Simulation summary

Compound & Symmetry & System & Method & tin isomer shift referenced to SnO$_{2}$ or CaSnO$_{3}$ [mm/s] & Electric quadrupole splitting at the tin nucleus [mm/s] & Principal EFG component V$_{zz}$ at the Sn site [×10²¹ V/m²] & Asymmetry parameter of the electric field gradient at Sn \\
\hline
F$_{6}$Sn$_{2}$Zn & P2$_{1}$/c & Sn-119 Moessbauer spectrometry & r2SCAN & 3.43 & 1.92 & -23.1 & 0.13 \\
CoZnSn & Pnma & 119Sn Mössbauer spectrum & r2SCAN & 1.74 & -2.05 & 23.1 & 0.68 \\
Ag$_{4}$La$_{3}$Sn$_{2}$ & C2/m & Sn-119 Moessbauer spectrometry & r2SCAN & 1.80 & -0.12 & 1.33 & 0.61 \\
SnSb & I4mm & 119Sn Mössbauer spectrum & r2SCAN+rVV10 & 2.46 & 0.32 & -3.87 & 0.00 \\